Q: What does LDA give for the (001) facet of stannous fluoride (SnF2) in P41212 (10.6-Å-thick slab)?
A: The E_vac − E_CBM is 2.99 eV.

Task: estimate the PBEsol+D3 result for the (010) facet of Mg2Bi intermetallic in Amm2 (3.5-Å-thick slab).
Answer: theoretical band-gap energy 0.00 eV

Q: What does HSE06 give for In5P3Sb2 in Cm?
A: The theoretical band-gap energy is 0.57 eV.

Task: estimate the PBEsol result for the (100) facet of RuCuAl4 intermetallic in I422 (8.9-Å-thick slab).
Answer: workfunction 4.34 eV

Q: What does PBE give for the (110) facet of Fe3Ni intermetallic in Fm-3m (7.9-Å-thick slab) (remark: doubtful: it includes the strain energy of another functional's geometry)?
A: The surface energy per unit area is 2.14 J/m².

Task: estimate the r2SCAN result for the point defect Ni_Co (site 4 of 4) in TiTa2Co9 intermetallic in P4/mmm (dopant: Ni, 11.1%).
Answer: near-Fermi-level density of states (DOS, window half-width ≈ 0.4 eV) 0.863 states/eV per atom

Task: estimate the PBEsol+D3(BJ) result for the (110) facet of lithium iodide (LiI) in Fm-3m (10.6-Å-thick slab).
Answer: ionization energy 5.56 eV
As measured, LiI (Fm-3m) has an ionisation energy of 7.3 eV (photoemission threshold).

Q: What does PBEsol give for the (100) facet of strontium copper oxide SrCu2O3 in Cmmm (7.8-Å-thick slab)?
A: The E_vac − E_CBM is 4.27 eV.